First-principles data

Crystal  Space group  System  Theory  Remark  Substitution energy [eV]
Sn2SSe3  P3m1  P substituting for S, 1 in 4  SevenNet-l3i5+D3(BJ) (machine-learned potential)  -  1.5
ordered Ge0.4375Si0.5625  Pm  P substitutional on Si (site 5 of 9), 1/18 substitution  r2SCAN meta-GGA  doubtful: it includes the strain energy of another functional's geometry  0.4
InSc2N3  Amm2  Zn substituting for In (site 1 of 2), 1 in 4  DFT (PBEsol)  -  0.8
ordered Ge0.5Si0.5S2  I-4  As substitutional on S, 1/20 substitution  DFT (PBEsol)  -  1.8
Ti3Pd5  P4/mmm  Sc substituting for Ti (next to 10 Pd and 4 Ti), 1 in 12  SevenNet-l3i5 (machine-learned potential)  -  -0.7
ordered Ge0.4Sn0.6  C2/m  As substitutional on Ge (site 1 of 2), 1/12 substitution  DFT (PBEsol)  -  0.2
MoN (molybdenum nitride)  P63/mmc  Nb substitutional on Mo (site 1 of 2), 1/16 substitution  DFT-LDA  -  -1.6
PbSb2Te4  R-3m  Br substitutional on Te (3-fold site), 1/16 substitution  rev-vdW-DF2  -  -0.2
K-Co-In compound KCo2In9  P6/mmm  Ni substitutional on Co, 1/4 substitution  PET-OMat-S (machine-learned potential)  -  -0.4
CdSiO3  R32  Zn substitutional on Cd, 1/8 substitution  PET-OMat-S (machine-learned potential)  -  -1.2
AlInPSb  Pmm2  Ge substitutional on P, 1/8 substitution  PET-OMat-S (machine-learned potential)  -  1.0
monoclinic TaS3  P21/m  P substitutional on S (site 6 of 9), 1/36 substitution  r2SCAN meta-GGA  doubtful: it includes the strain energy of another functional's geometry  1.1
Na2BaSi4 (sodium barium silicide)  Ima2  Ca substitutional on Na (13-fold site), 1/8 substitution  DFT (PBE)  -  -0.1
hexagonal Cr2N  -  O substitutional on N (site 1 of 2), 1/9 substitution  DFT (PBEsol)  -  -0.2
HfTaNb2N4 (hafnium tantalum niobium nitride)  P3m1  C substitutional on N (next to 3 Hf and 3 Nb), 1/16 substitution  MACE-MPA-0 (machine-learned potential)  -  1.7
VCoSi (vanadium cobalt silicide)  F-43m  Fe substitutional on Co, 1/16 substitution  DFT (PBEsol)  doubtful: it includes the strain energy of another functional's geometry  0.8